{"formula": "Sb3AsTe3", "sg": "No. 6", "xc": "r2SCAN+D3(BJ)", "remark": "doubtful: it includes the strain energy of another functional's geometry", "formation energy referenced to the R-3m phases of Sb4Te3 and As4Te3 [meV/atom]": 3.366}